Crystal; Space group; Theory; Result
triclinic Pb2K6O5; P-1; r2SCAN; "mean force-constant self-term for K 44 N/m; mean force-constant self-term for Pb 210 N/m; mean force-constant self-term for O 103 N/m"
rhombohedral potassium nitrate; R3m; r2SCAN; "mean force-constant self-term for K 39 N/m; mean force-constant self-term for N 939 N/m; mean force-constant self-term for O 370 N/m"
tetragonal Rh2LaSi2; I4/mmm; r2SCAN; "mean force-constant self-term for La 115 N/m; mean force-constant self-term for Rh 205 N/m; mean force-constant self-term for Si 156 N/m"
cubic ordered Mg0.75Hg0.25Se; P-43m; r2SCAN+rVV10; "mean force-constant self-term for Mg 98 N/m; mean force-constant self-term for Hg 71 N/m; mean force-constant self-term for Se 113 N/m"